Crystal, System, Theory, d_min(Ir_ads-Ir_surf) [Å], "r_max(C–C), adsorbate-internal bonds [Å]", Longest Ir–C bond in the adsorbed species [Å]
Ir(cyclo[C(CHCH3)CHCHCHCH]) adsorbed on Ir(111) precovered with 5.8 O per nm², 1.03 nm² cell, rev-vdW-DF2, 2.55, 1.49, 2.25